Computed values

[r2SCAN meta-GGA] SrGaSi2 in P4/mmm, at 0.5 GPa: V/N = 20.9 Å3/atom
[GGA-PBE] CaMn2Pb2 in I4/mmm, spins ferromagnetic: average DOS within approximately ±0.4 eV of the Fermi level = 0.770 states/eV per atom, spin polarization P close to the Fermi level = -33.66 %, largest on-site spin moment = 3.696 Bohr magnetons